PBE0-D3(BJ)//ωB97X-D3(BJ) gives the gas-phase ion-pair formation e⁻ + SnH3(SMe) → SnH2(SMe)⁺ + H⁻ + e⁻ (remark: not checked against measurements) a thermochemical onset at 0 K of 9.39 eV. PBE0-D3(BJ)//ωB97X-D3(BJ) gives the gas-phase dissociative ionization e⁻ + SnHEt2 → SnHEt⁺ + C2H5 + 2 e⁻ (remark: not checked against measurements) a thermochemical onset at 0 K of 9.29 eV. r2SCAN-D4//ωB97X-D3(BJ) gives the reaction TaF5(OH2)(g) + e⁻ → TaF4(OH2)⁻(g, weakly bound fragment complex) + F(g) (remark: not checked against measurements) a thermochemical onset at 0 K of 4.91 eV. PBE0-D3(BJ)//ωB97X-D3(BJ) predicts that the gas-phase ion-pair formation e⁻ + nPrNH2 → NH2CH2CH2⁺ (rearranged) + CH3⁻ + e⁻ (parent molecule: propylamine) (remark: not checked against measurements) has a thermochemical onset at 0 K of 9.04 eV.